DFT results

With rev-vdW-DF2, we obtain for adsorbed CO2 on Ir(211) with preadsorbed CO at 7.3 per nm² (A = 1.09 nm²) (remark: the layer rearranges into a lower form than its reference) a shortest bond from adsorbate O to surface Ir of 2.12 Å, a shortest bond from adsorbate C to surface Ir of 2.03 Å and a O-C bond length within the adsorbate of 1.27 Å.